Simulation summary

gaseous GaMe2(Me-amd), Me-amd: N,N'-dimethylacetamidinato by PBE0-D3(BJ) → dipole moment 2.84 D, HOMO energy -5.93 eV, calculated HOMO-LUMO gap 5.58 eV, zero-point energy 532.0 kJ/mol, standard entropy at 298 K 499 J/(mol K), harmonic wavenumber of the strongest infrared band 1614 cm-1
gaseous Te(SH)2 by PBE0-D3(BJ) → dipole moment 0.48 D, HOMO energy -6.77 eV, calculated HOMO-LUMO gap 4.97 eV, zero-point energy 50.2 kJ/mol, standard entropy at 298 K 324 J/(mol K), harmonic wavenumber of the strongest infrared band 351 cm-1
isolated neutral P–Rh diatomic system, sign convention: + for a positive Rh end, state: lowest found by scalar-relativistic r2SCAN → dipole moment (0.5 Å apart) 0.21 D, dipole moment (0.6 Å apart) 4.08 D, dipole moment (0.7 Å apart) 1.91 D, dipole moment (0.8 Å apart) 2.04 D, dipole moment (0.9 Å apart) 3.95 D, dipole moment (1 Å apart) 3.09 D
gaseous Al(NHSi(NH2)3)(CH3)2 by ωB97X-D3(BJ) → dipole moment 3.90 D
an isolated pair of neutral Cr and Au atoms, lowest electronic state found, positive if the Au end is positive by scalar-relativistic r2SCAN → dipole moment (1.3 Å apart) -0.17 D, dipole moment (1.4 Å apart) -0.18 D, dipole moment (1.5 Å apart) -0.31 D, dipole moment (1.6 Å apart) -0.53 D, dipole moment (1.8 Å apart) -1.12 D, dipole moment (2 Å apart) -1.81 D
gaseous FNO, name: nitrosyl fluoride by ωB97M-V without VV10//ωB97X-D3(BJ) → dipole moment 1.47 D
gaseous NF2Cl, name: chlorodifluoroamine by ωB97M-V without VV10//ωB97X-D3(BJ) → dipole moment 0.81 D, mean static electronic polarizability 4.65 Å³
gaseous AsH2(NEtMe) by PBE0-D3(BJ) → dipole moment 0.94 D, HOMO energy -6.36 eV, calculated HOMO-LUMO gap 6.06 eV, zero-point energy 331.8 kJ/mol, standard entropy at 298 K 361 J/(mol K), harmonic wavenumber of the strongest infrared band 2075 cm-1
gaseous Rh(C5H7O3)3 (C5H7O3 has SMILES COC(=O)C=C(C)[O-]), from the crystal with space group P-1, 2 formula units per primitive cell, hypothetical packing copied from the Al analogue by rev-vdW-DF2 → dipole moment 2.35 D, mean Rh-O bond length 2.008 Å
gaseous ZnClBr, name: bromochlorozinc by ωB97M-V without VV10//ωB97X-D3(BJ) → dipole moment 0.32 D
isolated neutral Ru–Pb diatomic system, sign convention: + for a positive Pb end, state: lowest found by scalar-relativistic r2SCAN → dipole moment (0.9 Å apart) 2.15 D, dipole moment (1 Å apart) -0.26 D, dipole moment (1.1 Å apart) -0.52 D, dipole moment (1.2 Å apart) -0.14 D, dipole moment (1.3 Å apart) 1.15 D, dipole moment (1.4 Å apart) 0.75 D
gaseous YCp2(CF3) by PBE0-D3(BJ) → dipole moment 2.95 D, HOMO energy -6.94 eV, calculated HOMO-LUMO gap 5.57 eV, zero-point energy 471.4 kJ/mol, standard entropy at 298 K 517 J/(mol K), harmonic wavenumber of the strongest infrared band 802 cm-1
gaseous Ru(allyl)I(CO), name: (allyl)(carbonyl)iodoruthenium by ωB97M-V without VV10//ωB97X-D3(BJ) → dipole moment 4.52 D
gaseous VOCl, name: chlorooxovanadium by ωB97M-V without VV10//ωB97X-D3(BJ) → dipole moment 2.79 D
isolated neutral Al–Cs diatomic system, sign convention: + for a positive Cs end, state: lowest found by scalar-relativistic r2SCAN → dipole moment (0.25 Å apart) 0.40 D, dipole moment (0.3 Å apart) -4.44 D, dipole moment (0.35 Å apart) -3.98 D, dipole moment (0.4 Å apart) -3.49 D, dipole moment (0.45 Å apart) -1.46 D, dipole moment (0.5 Å apart) -2.04 D
an isolated pair of neutral Si and Y atoms, lowest electronic state found, positive if the Y end is positive by scalar-relativistic r2SCAN → dipole moment (0.5 Å apart) 2.86 D, dipole moment (0.6 Å apart) 4.64 D, dipole moment (0.7 Å apart) 4.76 D, dipole moment (0.8 Å apart) 4.55 D, dipole moment (0.9 Å apart) 3.82 D, dipole moment (1 Å apart) 3.44 D
an isolated pair of neutral Rb and Sb atoms, lowest electronic state found, positive if the Sb end is positive by scalar-relativistic r2SCAN → dipole moment (1.3 Å apart) -6.20 D, dipole moment (1.4 Å apart) -6.30 D, dipole moment (1.5 Å apart) -6.37 D, dipole moment (1.6 Å apart) -6.44 D, dipole moment (1.8 Å apart) -6.60 D, dipole moment (2 Å apart) -6.84 D
isolated neutral B–Pb diatomic system, sign convention: + for a positive Pb end, state: lowest found by scalar-relativistic r2SCAN → dipole moment (1.8 Å apart) 1.11 D, dipole moment (2 Å apart) 1.43 D
gaseous BBr2NHNH2 by ωB97X-D3(BJ) → dipole moment 1.60 D
gaseous WOF4(NMe3) by PBE0-D3(BJ) → dipole moment 4.82 D, HOMO energy -8.51 eV, calculated HOMO-LUMO gap 5.47 eV, zero-point energy 359.9 kJ/mol, standard entropy at 298 K 465 J/(mol K), harmonic wavenumber of the strongest infrared band 666 cm-1
gaseous Zn(OSiMe3), name: (trimethylsiloxo)zinc by ωB97M-V without VV10//ωB97X-D3(BJ) → dipole moment 1.75 D
gaseous TaEt2 by PBE0-D3(BJ) → dipole moment 0.59 D, HOMO energy -4.90 eV, calculated HOMO-LUMO gap 3.23 eV, zero-point energy 324.2 kJ/mol, standard entropy at 298 K 393 J/(mol K), harmonic wavenumber of the strongest infrared band 3042 cm-1
an isolated pair of neutral Zr and Sb atoms, lowest electronic state found, positive if the Sb end is positive by scalar-relativistic r2SCAN → dipole moment (0.8 Å apart) -4.40 D, dipole moment (0.9 Å apart) -4.77 D, dipole moment (1 Å apart) -5.00 D, dipole moment (1.1 Å apart) -4.84 D, dipole moment (1.2 Å apart) -3.55 D, dipole moment (1.3 Å apart) -1.69 D
isolated neutral Mn–Os diatomic system, sign convention: + for a positive Os end, state: lowest found by scalar-relativistic r2SCAN → dipole moment (1.3 Å apart) -0.13 D, dipole moment (1.4 Å apart) -0.09 D, dipole moment (1.5 Å apart) -0.10 D, dipole moment (1.6 Å apart) -0.23 D, dipole moment (1.8 Å apart) -0.99 D, dipole moment (2 Å apart) -1.08 D